Calculated properties

Compound & Space group & System & Functional & Remark & Result \\
\hline
Ca3Ga5 & #63 & r2SCAN-relaxed structure, a < b < c & PBEsol + Boltzmann transport with a constant relaxation time & the same calculation in r2SCAN missed its lab check on Hall coefficients for a constant mean free path; so anisotropic that a polycrystal's value can lie far from the mean & ordinary weak-field Hall coefficient at 295 K (negative if electron-like) (field along a) 1.96 ×10⁻¹⁰ m³/C; ordinary weak-field Hall coefficient at 295 K (negative if electron-like) (field along b) 7.18 ×10⁻¹⁰ m³/C; ordinary weak-field Hall coefficient at 295 K (negative if electron-like) (field along c) 10.6 ×10⁻¹⁰ m³/C; ordinary weak-field Hall coefficient at 295 K (negative if electron-like) (averaged over directions) 6.58 ×10⁻¹⁰ m³/C \\
rutile cell of 8 TiO2 formula units with substitution of 1 Nd for Ti and 1 F for O & - & stress-free P1 structure, lowest-energy arrangement identified & r2SCAN+rVV10 & not checked against measurements; the rutile cell is partly reconstructed; 4f levels left out & calculated band gap 3.00 eV \\
YCu4Al8 & I4/mmm & r2SCAN structure & r2SCAN + Boltzmann transport with a constant relaxation time & this method missed its lab check on Hall coefficients for a constant mean free path; a component's sign depends on the scattering that is assumed & ordinary weak-field Hall coefficient at 295 K (negative if electron-like) (field along a) 4.62 ×10⁻¹⁰ m³/C; ordinary weak-field Hall coefficient at 295 K (negative if electron-like) (field along c) 1.65 ×10⁻¹⁰ m³/C; ordinary weak-field Hall coefficient at 295 K (negative if electron-like) (averaged over directions) 3.63 ×10⁻¹⁰ m³/C \\
the aqueous conversion of [BiF3(H2O)2] (distorted square pyramidal, singlet) to [BiF3(H2O)] (seesaw, singlet) & - & balanced by liquid water & r2SCAN-D4/SMD//B3LYP-D4 with no outer waters & not checked against measurements & standard Gibbs energy change at 25 °C 0.2 kJ/mol \\
aqueous [TaO(C2H4NO2)2(OH)(H2O)] complex & - & distorted pentagonal bipyramidal, singlet, ligand bound by 2 amine N and 2 carboxyl O; ligand, in any protonation state: glycinate & B3LYP-D4/C-PCM with no outer waters & - & shortest bond length from Ta to the ligand's carboxyl O 2.119 Å; longest bond length from Ta to the ligand's carboxyl O 2.137 Å; bond length from Ta to the ligand's amine N 2.307 Å; bond length from Ta to oxo 1.761 Å; bond length from Ta to hydroxide 2.001 Å; bond length from Ta to water 2.359 Å \\
wurtzite ZnO with 8.33% Be on the cation sublattice & - & (0001) layer biaxially strained by -3%, one quasi-random Zn44Be4O48 structure, one polar domain & DFT (LDA) & not checked against measurements & piezoelectric constant e33 0.96 C/m²; piezoelectric constant e31 -0.88 C/m²; piezoelectric constant e15 -0.65 C/m²; piezoelectric constant e31,f of a clamped film -1.30 C/m² \\
Mg4Ir7As6 & #229 & r2SCAN-relaxed structure & r2SCAN+SOC + Boltzmann transport with a constant mean free path & not checked against measurements & transverse orbital magnetoresistance Δρ/ρ (averaged over three axes, with field times mean free path at 100 T nm) 2.4 %; transverse orbital magnetoresistance Δρ/ρ (averaged over three axes, with field times mean free path at 1000 T nm) 38 %; longitudinal orbital magnetoresistance Δρ/ρ (averaged over three axes, with field times mean free path at 100 T nm) 0.89 %; longitudinal orbital magnetoresistance Δρ/ρ (averaged over three axes, with field times mean free path at 1000 T nm) 18 % \\
MeCHO adsorbed on β-Si3N4(0001) with 6.0 NH2 and 6.0 NH per nm² & - & coverage 0.67 × 10¹⁴ cm⁻², molecular state & r2SCAN+rVV10 & at best metastable, as a reacted form is lower in r2SCAN+rVV10 & shortest hydrogen bond (N-H···O, from the surface's H to the acceptor) 2.26 Å; largest change in C-C bond length on adsorption -0.007 Å; largest change in C-O bond length on adsorption 0.006 Å; largest change in C-H bond length on adsorption 0.003 Å \\
bare (0001) face of ruthenium & - & reaction [C2H5O]* + Hf(NEtMe)4 → NEtMe* + [C2H5O]Hf(NEtMe)3 (Hf(NEtMe)4 = tetrakis(ethylmethylamido)hafnium) at a full inhibitor layer of ethanol (bound by EtOH → C2H5O* + ½ H2; 5.7 per nm²), less one molecule per cell,, A = 1.57 nm², P = 10 Pa & transition-state theory on optB88-vdW//r2SCAN+rVV10 & not checked against measurements; an unconfirmed saddle; the separated products may be too high; the top may be a constrained point on the way into the layer; with estimated vibrations & log10 of the net rate per site in s⁻¹, ignoring competing reactions (150 °C) -14.2; log10 of the net rate per site in s⁻¹, ignoring competing reactions (250 °C) -12.8; log10 of the net rate per site in s⁻¹, ignoring competing reactions (350 °C) -11.8 \\
SO2Cl2-adsorbed α-cristobalite SiO2 (101) surface, 4.9 single silanol groups/nm² & - & coverage 0.61 × 10¹⁴ cm⁻², molecular state & HSE06-D3//r2SCAN+rVV10 & the same calculation in r2SCAN+rVV10 missed its lab check & adsorption energy (negative if bound) -0.55 eV \\
SiHI* dissociation to SiI* + H* at the (111) surface of copper & - & - & RPBE//rev-vdW-DF2 & not checked against measurements & reaction energy (each species adsorbed separately) -0.12 eV \\
BaNi12B6 & #166 & r2SCAN-relaxed structure & PBEsol + Boltzmann transport with a constant mean free path & the same calculation in r2SCAN missed its lab check & apparent carrier density from the size of the mean Hall coefficient at 295 K 6.33 ×10²² cm⁻³; Hall mobility at 295 K per nm of mean free path 0.628 cm²/(V s) \\
amorphous Al2O3 with 7.2 OH/nm² & - & reaction O-H* + AlMe2(OiPr) → O-AlMe2* + iPrOH (AlMe2(OiPr) = isopropoxodimethylaluminium) at a full inhibitor layer of bis(dimethylamino)dimethylsilane (bound by SiMe2(NMe2)2 + H* → SiC4H12N* + C2H7N; 1.8 per nm²), less one molecule per cell,, A = 1.11 nm², P = 10 Pa & transition-state theory on rev-vdW-DF2//r2SCAN+rVV10 & not checked against measurements; one patch of a glass that a learned potential made; the slab has a lower form; with estimated vibrations & log10 of the net rate per site in s⁻¹, ignoring competing reactions (150 °C) 4.2; log10 of the net rate per site in s⁻¹, ignoring competing reactions (250 °C) 4.3; log10 of the net rate per site in s⁻¹, ignoring competing reactions (350 °C) 4.3 \\
gaseous WF6(NMe3)⁻ & - & doublet, in loosely held pieces, anion of: hexafluoro(trimethylamine)tungsten & ωB97X-D3(BJ) & - & Hirshfeld charge on the W atom 0.70 e; least positive Hirshfeld charge on one F atom -0.29 e; most positive Hirshfeld charge on one F atom -0.26 e; Hirshfeld spin population on the W atom 0.78; lowest Hirshfeld spin population on one F atom 0.02; highest Hirshfeld spin population on one F atom 0.06 \\
gas-phase reaction Mo(CH2CHCH2)4 → Mo(CH2CHCH2)2 + CH2CHCH2CH2CHCH2 & - & - & optB88-vdW//PBE0-D3(BJ) & not checked against measurements; a ground state's spin is unsure & reaction enthalpy at 298 K 236.8 kJ/mol \\
reaction cyclo[C(CH2CH3)(SiI2)CHCHCHCH]* → cyclo[C(CH2CH3)(SiI)CHCHCHCH]* + I* on Si-terminated CoSi2(111) & - & - & RPBE//rev-vdW-DF2 & the saddle has no imaginary mode on a rigid slab & activation barrier from the adsorbed reactant 0.02 eV \\
amorphous In-Zn oxide (In:Zn = 1:3) & - & Zn atom (bonded to 4 O; 3.89 Å from the defect) at an O vacancy (charge 0; the missing O was bonded to 1 In and 3 Zn; nearest metals Zn at 1.7 Å, Zn at 1.9 Å, In at 2.2 Å, Zn at 2.4 Å and Zn at 3.1 Å) & LAK on r2SCAN geometries & such values missed their lab check; a learned potential made the glass; it may ionize in a larger cell; the sign means little, as η is near 1 & quadrupole coupling C_Q of ⁶⁷Zn 16.4 MHz \\
interstitial H in amorphous In2O3 & - & 180-atom sample no. 2, Fermi level at the conduction band minimum, against ½H2 & DFT-HSE06 & a learned potential made the glass; not checked against measurements & formation energy at the most stable site (charge +1) -1.83 eV; formation energy at the most stable site (charge -1, counting only the hydride at -1) 1.11 eV \\
zinc-blende InP & F-43m & Hf on In's site, charge +1 & DFT-PBEsol & - & distance from Hf to P (the 4 nearest P) 2.51 Å; stretching force constant between Hf and P (the 4 nearest P) 8.1 eV/Å² \\
gas-phase dissociation Mo(EtCp)(CO)(NO) → Mo(CO)(NO) + EtCp & - & - & ωB97M-V//ωB97X-D3(BJ) & not checked against measurements; the double hybrid and the other functionals disagree; a ground state's spin is unsure & bond dissociation energy at 0 K 4.59 eV \\
amorphous WO3 slab with a surface OH density of 4.1 per nm², modeling the native oxide on tungsten & - & bis(cyclopentadienyl)dimethylhafnium adsorbed, 1.46 nm² periodic slab model & r2SCAN+rVV10 & not checked against measurements; one patch of a glass that a learned potential made & molecular adsorption energy (negative if bound) -0.95 eV \\
low-density amorphous InGaZnO4 (5.53 g/cm³) & - & O atom (neighbours Ga at 1.83 Å (which has 4 O), Ga at 1.92 Å (4 O), In at 2.06 Å (5 O); 1.38 Å from the defect) at an O vacancy (charge +2; the missing O was bonded to 1 In, 2 Ga and 1 Zn; nearest metals Ga at 2.1 Å, Ga at 2.2 Å, In at 2.5 Å, Zn at 2.8 Å and Ga at 3.7 Å), smeared by 1 eV, energy axis anchored to the peak position measured for ZnO & r2SCAN with half a core hole & such values missed their lab check; a learned potential made the glass & onset of the O K-edge absorption (where the cross-section reaches 0.25 Mb) 532.17 eV; centroid of the O K-edge absorption (over 528 to 548 eV) 539.39 eV; peak energy of the O K-edge absorption (1st of 4 peaks) 534.3 eV; peak energy of the O K-edge absorption (2nd of 4 peaks) 536.6 eV; peak energy of the O K-edge absorption (3rd of 4 peaks) 544.0 eV; peak energy of the O K-edge absorption (4th of 4 peaks) 546.5 eV \\
gas-phase dissociative ionization e⁻ + AlH2(tBu) → AlH2⁺ + tBu + 2 e⁻ & - & - & r2SCAN-D4//ωB97X-D3(BJ) & not checked against measurements & thermochemical threshold energy at 0 K 9.83 eV \\
O₂Si-back-bonded Si dangling bond near the SiO2/Si(111) interface & - & 1.4 Å into the amorphous SiO2 from interface 1, total charge 0, reaction: Si• + H2 → Si-H + H & RPBE & one path at one site in one model; the released atom ends up bonded, not free; an end point may not be fully relaxed; more than one step, with one saddle converged; the same calculation in HSE06 missed its lab check & energy of the transition state relative to the neutral dangling bond alone and H2 in the gas 0.83 eV \\